Sc6P2As3Sb [C2/m, monoclinic], Ge_{P} center, 1/6 substitution
functional: PBEsol
remark: doubtful: it relaxed to a cell whose proportions differ from the given one's by over 8%
mean density of states in a window of roughly ±0.4 eV centred on EF: 0.222 states/eV per atom

Hf4ZrCN4 [I4mm, tetragonal]
functional: r²SCAN+SOC
remark: doubtful
mean density of states in a window of roughly ±0.4 eV centred on EF: 0.253 states/eV per atom

Hf3CP [Cmcm, orthorhombic], S_{C} center, 1/6 substitution
functional: r²SCAN+SOC
mean density of states in a window of roughly ±0.4 eV centred on EF: 0.318 states/eV per atom

Sn5TeSe5 [P-1, triclinic], neutral Se_{Sn} center (site 1 of 3), calculated in a cell of 33 atoms
functional: HSE06
mean density of states in a window of roughly ±0.4 eV centred on EF: 0.337 states/eV per atom

Ti-Ir-Co compound Ti4IrCo [P4/mmm, tetragonal], W_{Ti} center (next to 4 Co, 1 Ir and 9 Ti), 1/16 substitution
functional: HSE06
mean density of states in a window of roughly ±0.4 eV centred on EF: 0.432 states/eV per atom
near-EF spin polarization: 3.35 %
net spin magnetization integrated over the cell: 3.228 Bohr magnetons
maximum local spin moment: 1.719 Bohr magnetons

MgLa2Pd3As4 (magnesium lanthanum palladium arsenide) [C222, orthorhombic]
functional: HSE06
mean density of states in a window of roughly ±0.4 eV centred on EF: 0.231 states/eV per atom

Mg-Pd-Sn compound Mg2Pd3Sn2 [R3m, rhombohedral]
functional: HSE06
mean density of states in a window of roughly ±0.4 eV centred on EF: 0.320 states/eV per atom

Mo2V2Se7Te [Cm, monoclinic], Cr_{V} center (next to 4 Se and 2 Te), 1/4 substitution
functional: r²SCAN+rVV10
mean density of states in a window of roughly ±0.4 eV centred on EF: 0.196 states/eV per atom
near-EF spin polarization: 45.29 %
net spin magnetization integrated over the cell: 5.003 Bohr magnetons
maximum local spin moment: 2.636 Bohr magnetons

kappa-phase Zr9Mo4O3, Ta_{Zr} center (14-fold site), 1/18 substitution
functional: PBEsol
mean density of states in a window of roughly ±0.4 eV centred on EF: 0.691 states/eV per atom

ZrRhSn [P-62c], Bi substituting for Sn, 1 in 12
functional: LDA
mean density of states in a window of roughly ±0.4 eV centred on EF: 0.430 states/eV per atom

Co21B6Sn2 [Fm-3m, cubic], Mn_{Co} center (12-fold site), 1/21 substitution
functional: BEEF-vdW
mean density of states in a window of roughly ±0.4 eV centred on EF: 1.165 states/eV per atom
near-EF spin polarization: -35.86 %
net spin magnetization integrated over the cell: 19.77 Bohr magnetons
maximum local spin moment: 2.718 Bohr magnetons

Ba-In-Al compound Ba2In7Al [P-4m2, tetragonal], neutral V_{In} center (site 3 of 5), calculated in a cell of 30 atoms
functional: HSEsol
mean density of states in a window of roughly ±0.4 eV centred on EF: 0.300 states/eV per atom

Y-Cu-Zn compound YCuZn [P31m, trigonal], Cd_{Zn} center, 1/9 substitution
functional: PBEsol
mean density of states in a window of roughly ±0.4 eV centred on EF: 0.699 states/eV per atom

Zr6NbMoC8 (zirconium niobium molybdenum carbide) [C2/m, monoclinic], neutral V_{Zr} center (site 2 of 3), calculated in a cell of 48 atoms
functional: HSE03
mean density of states in a window of roughly ±0.4 eV centred on EF: 0.248 states/eV per atom

Co3Al3Si4 [Im-3m], Zn substituting for Al, 1 in 12
functional: LDA
mean density of states in a window of roughly ±0.4 eV centred on EF: 0.293 states/eV per atom

Mg-Zn-Ga compound Mg2Zn3Ga4 [Fmmm, orthorhombic]
functional: PBEsol
mean density of states in a window of roughly ±0.4 eV centred on EF: 0.348 states/eV per atom